Computed values

Within ωB97M-V/C-PCM//B3LYP-D4, the aqueous cleavage of the Si-O bond of Si(OSiH3)(CH3)2-OSiH3 (a cluster model of a low-k organosilicate) by HF with HCl (3 further explicit waters, etchant at 1 mol/L, its parts already together, associative path) (remark: this method missed its lab check; the change with temperature is unreliable) is found to have a log10 of the Eyring rate per bond in s⁻¹ (80 °C, 1 mol/L of preassociated etchant) of -0.8. Within r2SCAN molecular dynamics, one impact of a neutral 50 eV Ar atom on bare Ge(100) p(2x2) slab with tilted dimers (0° incidence, aimed 0.1 Å from the midpoint of the widest opening between the uppermost atoms, line of flight 1.88 Å from a Ge atom lying 1.6 Å beneath the top and 0.26 Å from another Ge atom lying 3.0 Å beneath the top, T_slab = 0 K, depths below the topmost host atom (negative above)) (remark: one trajectory, not a mean) is found to have a kinetic energy of the slab (at 650.5 fs) of 4.31 eV. Within LAK with a full core hole on r2SCAN geometries, the O atom (of those within 4 Å) whose 1s level changes most at an O vacancy (charge +2) in amorphous InGaZnO4 (remark: such values missed their lab check; a learned potential made the glass; some sites include a lasting rearrangement of the glass) is found to have a shift of the onset of the O K-edge absorption (relative to the same atom without the defect, mean over the 7 sites where it's bonded to 1 In and 2 Ga) of 0.13 eV, a shift of the onset of the O K-edge absorption (relative to the same atom without the defect, mean over the 8 sites where it's bonded to 1 In, 1 Ga and 1 Zn) of -0.15 eV and a shift of the onset of the O K-edge absorption (relative to the same atom without the defect, mean over the 11 sites where it's bonded to 1 In, 1 Ga and 2 Zn) of 0.00 eV. gaseous SeEtCl (name: chloro(ethyl)selenium) was studied in binary-encounter-Bethe (BEB) theory on G0W0 levels//ωB97X-D3(BJ) (remark: not checked against measurements), where its total electron-impact ionization cross section at 10 eV equals 0.283 Å², its total electron-impact ionization cross section at 12 eV equals 0.865 Å², its total electron-impact ionization cross section at 15 eV equals 2.56 Å², its total electron-impact ionization cross section at 20 eV equals 5.84 Å², its total electron-impact ionization cross section at 30 eV equals 10.3 Å² and its total electron-impact ionization cross section at 50 eV equals 13.5 Å².